{"formula": "the reaction Ni(Me-amd)2* + H* → Ni(Me-amd)* + HMe-amd* on Ni/Si-terminated NiSi(111)", "case": "HMe-amd: N,N'-dimethylacetamidine, Me-amd: N,N'-dimethylacetamidinate", "xc": "harmonic transition-state theory on optB88-vdW//rev-vdW-DF2", "remark": "the same calculation in rev-vdW-DF2 missed its lab check on barriers", "log10 of the forward rate constant in s⁻¹ at 200 °C, per site at unit coverages": -3.8, "log10 of the forward rate constant in s⁻¹ at 300 °C, per site at unit coverages": -0.6, "log10 of the forward rate constant in s⁻¹ at 400 °C, per site at unit coverages": 1.6, "log₁₀(k_−1/s⁻¹), reverse step, per site with θ = 1 for each reacting adsorbate, T = 300 °C": -6.5}
{"formula": "gaseous GeH2(PMe3)", "case": "name: dihydrido(trimethylphosphine)germanium", "xc": "binary-encounter-Bethe (BEB) theory on Hartree-Fock orbitals with an ωB97M-V threshold", "remark": "not checked against measurements", "kiz (Maxwellian, Te = 2 eV) [m³/s]": 1.3e-15, "kiz (Maxwellian, Te = 3 eV) [m³/s]": 6.9e-15, "kiz (Maxwellian, Te = 5 eV) [m³/s]": 3.3e-14, "kiz (Maxwellian, Te = 10 eV) [m³/s]": 1.4e-13}
{"formula": "the gas-phase reaction AlHMe2 + H2O → AlHMe(OH) + CH4", "xc": "r2SCAN-D4//PBE0-D3(BJ)", "remark": "not checked against measurements", "ΔrH(298 K) [kJ mol⁻¹]": -148.2}
{"formula": "tin-doped β-Ga2O3 (C2/m) at a doping level of 6.3×10²⁰ cm⁻³ (1.67% of the gallium sites)", "case": "periodic array of neutral dopants, site beside 6 O, at the undoped r2SCAN lattice, site symmetry m", "xc": "r2SCAN", "remark": "not checked against measurements", "lattice strain along a if the cell were freed [%]": 0.317, "lattice strain along b if the cell were freed [%]": 0.266, "lattice strain normal to a and b if the cell were freed [%]": 0.241, "linear lattice dilation per unit dopant density [Å³]": 4.33, "theoretical strain-only band gap change ΔEg on doping [eV]": -0.066}
{"formula": "amorphous Si3N4 surface with 4.3 NH2 nm⁻² and 4.3 NH nm⁻²", "case": "trichloro(cyclopentadienyl)hafnium adsorbed on a full inhibitor layer of acetylacetone (enol) (bound by Hacac + NH2* → C5H7O2* + NH3; 3.4 per nm²), less one molecule per cell,, surface cell area 1.16 nm²", "xc": "rev-vdW-DF2//r2SCAN+rVV10", "remark": "not checked against measurements; one patch of a glass that a learned potential made; the slab has a lower form", "molecular E_ads, negative for exothermic adsorption [eV]": -0.92}
{"formula": "a free-standing (-111) film of 4 cation layers cut from monoclinic (P21/c) Hf0.5Zr0.5O2", "case": "Hf and Zr in alternate planes, bare", "xc": "r2SCAN+rVV10", "remark": "not checked against measurements", "surface stress fxx (x along the 6.73 Å cell edge, tensile > 0) [N/m]": 3.79, "transverse surface stress (90° to the 6.73 Å cell axis, tensile > 0) [N/m]": 2.30, "magnitude of the surface stress fxy (x along the 6.73 Å cell edge) [N/m]": 0.12}
{"formula": "CH2NH2(ads) → CHNH2(ads) + H(ads) on IrAl(110) with mixed Al/Ir termination", "xc": "r2SCAN+rVV10//rev-vdW-DF2", "remark": "the same calculation in rev-vdW-DF2 missed its lab check", "Ea from the adsorbed reactant [eV]": 0.48}
{"formula": "amorphous phase of Al3O3N", "case": "reaction Al-O + H2O → Al-OH + H-O of one molecule with one Al-O bond, at one 1.85 Å bond picked for a low transition state, with the attacked Al bonded to 4 O and 1 N, and the leaving O to 3 Al at angles of 132° and 139° to the bond, at the transition state", "xc": "r2SCAN+rVV10", "remark": "a learned potential made the glass; other bonds change too; a higher saddle may lie on the way", "net charge on the attacked Al by Bader partitioning [e]": 2.49, "leaving O Bader charge [e]": -1.56, "q_Bader(O of the molecule) [e]": -1.40, "Bader effective charge of the H atom that undergoes transfer [e]": 0.63}